r2SCAN+D4 run on SOCl2 (P-1) finished: energy of formation = -0.68 eV per atom